Calculated properties

[HISS] BaThSb2 (R-3m), (11-20) surface, 4.6 Å film: calculated band gap = 1.67 eV
[HISS+SOC] rhombohedral Bi2S2Te (R-3m, No. 166): calculated band gap = 0.64 eV
[r²SCAN] hexagonal Lu5Rh3 (P63/mcm, No. 193), neutral Lu vacancy (3-fold site), 32-atom supercell, Rh-rich conditions: formation energy = 1.33 eV
[r²SCAN+D3(BJ)] hexagonal AuRhO2 (P63/mmc, No. 194), (10-10)-oriented surface, 13.3 Å slab: calculated band gap = 0.16 eV